DFT results

When tetragonal ScTaIr₂ [No. 131] is calculated with PBE, the density is 15.31 g/cm³, the energy above competing phases is 93 meV/atom, the cohesive energy is 7.44 eV/atom and the states at Fermi level is 0.75 per eV per atom.
When cubic U₁₆O₃₁ [No. 217] is calculated with r2SCAN+U, the density is 10.82 g/cm³ and the states at Fermi level is 0.25 per eV per atom.
We ran r2SCAN+rVV10 on tetragonal CoFeMoO₆ [No. 102] and found that its density is 5.68 g/cm³ and its cohesive energy is 5.41 eV/atom.
When tetragonal BaSrBr₂F₂ [No. 99] is calculated with r²SCAN, the density is 4.93 g/cm³ and the cohesive energy is 4.78 eV/atom.
When tetragonal Hg₂SiTe₄ [No. 82] is calculated with r2SCAN+rVV10, the density is 6.95 g/cm³, the energy above competing phases is -20 meV/atom and the cohesive energy is 2.48 eV/atom.
Experiment gives MgPo (P63/mmc) a density of 6.7 g/cm³ (NiAs type, calculated from lattice parameters). We ran r²SCAN on NiAs-type MgPo [P63/mmc] and found that its density is 6.71 g/cm³ and its cohesive energy is 2.66 eV/atom.
When Ba3NiTa2O9 (P-3m1) is measured, the density is 8.017 g/cm³ (1:2 ordered hexagonal perovskite, theoretical density from lattice parameters). We ran r2SCAN+U on Ba3NiTa2O9 [P-3m1] and found that its density is 7.95 g/cm³ and its energy above competing phases is -55 meV/atom.
Experiment gives Pb3O2(TeO3) (cubic) a density of 6.48 g/cm³ (powder). We ran PBE on orthorhombic Pb₃O₂(TeO₃) [No. 36] and found that its density is 6.39 g/cm³ and its cohesive energy is 4.05 eV/atom.
We ran r2SCAN+rVV10 on monoclinic Ag₂S₃O₁₀ [No. 5] and found that its density is 3.91 g/cm³, its energy above competing phases is 50 meV/atom and its cohesive energy is 4.02 eV/atom.
Experiment gives Rb2O2 (Immm) a density of 3.8 g/cm³. When orthorhombic Rb₂O₂ [No. 71] is calculated with r²SCAN, the density is 3.81 g/cm³, the energy above competing phases is -93 meV/atom and the cohesive energy is 2.92 eV/atom.
We ran r²SCAN on monoclinic Ba₄Fe₄O₉F₂ [No. 3] and found that its density is 5.82 g/cm³ and its cohesive energy is 5.36 eV/atom.
We ran PBE on cubic LaRhTe [No. 216] and found that its density is 7.94 g/cm³, its energy above competing phases is -2 meV/atom and its cohesive energy is 5.25 eV/atom.
When triclinic Be₅Ge₃Si₂N₁₀ [No. 1] is calculated with PBE, the density is 4.21 g/cm³, the energy above competing phases is 27 meV/atom and the cohesive energy is 5.40 eV/atom.
We ran r²SCAN on tetragonal Cs₄AgAu₃ [No. 123] and found that its density is 6.38 g/cm³ and its cohesive energy is 2.23 eV/atom.
We ran r2SCAN+rVV10 on orthorhombic MnCrSe₂Br [No. 62] and found that its density is 5.14 g/cm³, its energy above competing phases is 79 meV/atom and its cohesive energy is 3.73 eV/atom.
We ran r²SCAN on beta-Rb₂C₂O₄ and found that its density is 3.35 g/cm³ and its cohesive energy is 5.18 eV/atom.